Calculations on a Ga atom (bonded to 5 O; 3.38 Å from the defect) at an O vacancy (charge +2; the missing O was bonded to 2 Ga and 1 Zn; nearest metals Ga at 2.3 Å, Zn at 2.6 Å, Ga at 3.0 Å, Ga at 3.4 Å and Zn at 3.4 Å) in glassy InGaZnO$_4$ with r²SCAN (remark: not checked against measurements; a learned potential made the glass; without the cell's charged background, about 0.2 eV higher per unit of positive charge; with the core hole its sign may differ) yield an initial-state Ga 1s binding-energy shift (relative to its element's mean in the defect-free film) of 0.20 eV and an initial-state Ga 1s binding-energy shift (relative to the same atom without the defect) of 0.06 eV.
With r²SCAN, we obtain for a Ga atom (bonded to 4 O; 3.41 Å from the defect) at interstitial H (charge +1; as a hydroxyl; nearest metals Ga at 2.4 Å, Ga at 2.6 Å, Ga at 2.6 Å, Ga at 3.1 Å and Ga at 3.4 Å) in glassy Ga$_2$O$_3$ (remark: not checked against measurements; a learned potential made the glass; includes a lasting rearrangement of the glass; without the cell's charged background, about 0.2 eV higher per unit of positive charge; with the core hole its sign may differ) an initial-state Ga 1s binding-energy shift (relative to its element's mean in the defect-free film) of -0.04 eV and an initial-state Ga 1s binding-energy shift (relative to the same atom without the defect) of 0.09 eV.
Calculations on a Ga atom (bonded to 4 O; 2.83 Å from the defect) at an O vacancy (charge +2; the missing O was bonded to 2 Ga and 1 Zn; nearest metals Zn at 2.1 Å, Ga at 2.3 Å, Ga at 2.8 Å, Zn at 3.1 Å and In at 3.1 Å) in amorphous indium gallium zinc oxide with an atomic ratio of In:Ga:Zn = 2:1:2 with r²SCAN (remark: not checked against measurements; a learned potential made the glass; without the cell's charged background, about 0.2 eV higher per unit of positive charge; with the core hole its sign may differ) yield an initial-state Ga 1s binding-energy shift (relative to its element's mean in the defect-free film) of 0.43 eV and an initial-state Ga 1s binding-energy shift (relative to the same atom without the defect) of 0.24 eV.
With r²SCAN, we obtain for a Ga atom (bonded to 4 O; 3.49 Å from the defect) at interstitial H (charge -1; as H on metal; nearest metals Zn at 1.7 Å, Zn at 1.8 Å, Zn at 1.9 Å, Ga at 3.1 Å and Ga at 3.5 Å) in amorphous Ga-Zn mixed oxide with a molar Ga-to-Zn ratio of 2:1 (remark: not checked against measurements; a learned potential made the glass; usually not the lowest form at this charge; includes a lasting rearrangement of the glass; without the cell's charged background, about 0.2 eV higher per unit of positive charge; with the core hole its sign may differ) an initial-state Ga 1s binding-energy shift (relative to its element's mean in the defect-free film) of -0.27 eV and an initial-state Ga 1s binding-energy shift (relative to the same atom without the defect) of 0.04 eV.
Calculations on a Ga atom (bonded to 5 O; to 4 O without the defect; 3.92 Å from the defect) at an O vacancy holding one H (charge -1; as H on metal; the missing O was bonded to 1 In, 1 Ga and 1 Zn; nearest metals Zn at 1.5 Å, Ga at 1.6 Å, In at 2.4 Å, Ga at 3.1 Å and Zn at 3.3 Å) in amorphous indium gallium zinc oxide with an atomic ratio of In:Ga:Zn = 1:3:2 with r²SCAN (remark: not checked against measurements; a learned potential made the glass; the structure isn't a minimum in HSE06; metals trap two of the electrons, and in HSE06 such forms are almost never as stable as charge +1; without the cell's charged background, about 0.2 eV higher per unit of positive charge; with the core hole its sign may differ) yield an initial-state Ga 1s binding-energy shift (relative to its element's mean in the defect-free film) of -0.31 eV and an initial-state Ga 1s binding-energy shift (relative to the same atom without the defect) of -0.25 eV.